First-principles data

wurtzite AlSb, (0001) in-plane biaxial strain of -2.4% by HSE06@PBE -> calculated energy band gap 1.48 eV [experimental value: unstrained AlSb (zincblende, F-43m): band gap 1.6 eV (0 K)]
β-SbO2 (C2/c), +1.5% uniaxial strain along [100] by SCAN -> calculated energy band gap 2.60 eV [experimental value: unstrained SbO2 (phase not stated): optical gap 2.95 eV (UV spectroscopy)]
tetragonal LaMnAu₂ (P4/mmm), (001) in-plane biaxial strain of +2% by r2SCAN -> calculated energy band gap 0.00 eV
GeSiO4 (C2221) by B3LYP -> calculated energy band gap 6.37 eV
cubic HfO2 (Fm-3m) by GW (G0W0 from PBE) -> calculated energy band gap 5.38 eV [experimental value: HfO2 (phase not stated): band gap 6.0 eV (gate dielectric)]
AlN by HSEsol -> calculated energy band gap 5.36 eV [experimental value: band gap 6.2 eV (2H, direct)]
TaMoS2Se2, sheet, +0.5% biaxial strain in its plane by PBEsol -> calculated energy band gap 0.00 eV
tetragonal Zr₂PtNi (P4/mmm) by revPBE -> calculated energy band gap 0.00 eV
rhombohedral Ga₂InN₃ (R3), -0.8% [0001] uniaxial strain by PBEsol -> calculated energy band gap 0.87 eV
HfMoC2 (R-3m) by PBE -> calculated energy band gap 0.00 eV
hexagonal Co₅Cu (P6̄2m) by WC -> calculated energy band gap 0.00 eV
orthorhombic SnO (Pmn2₁), at a pressure of 3 GPa by rVV10 -> calculated energy band gap 1.20 eV [experimental value: SnO (P4/nmm) at ambient pressure: band gap 0.7 eV]